Simulation summary

ZnInGaO4 (space group R3m), Cd on Ga's site | r²SCAN | r_min(Cd–O), charge state q = 0 2.09 Å | Cd off-site displacement, q = 0 0.00 Å | r_min(Cd–O), charge state q = -1 2.16 Å | Cd off-site displacement, q = -1 0.05 Å